First-principles data

DFT-PBEsol gives Pt2CoMnFe4 (P-6m2) (1 + 1 superlattice) (remark: doubtful) a DOS within ~0.4 eV of EF of 1.151 states/eV per atom, a near-EF spin polarization of -34.44 % and a maximum spin magnetic moment on a single atom of 2.706 Bohr magnetons.
SevenNet-0+D3(BJ) (machine-learned potential) predicts that NbSeSH (R3m) (2 + 2 superlattice) has a bulk modulus B0 of 74 GPa.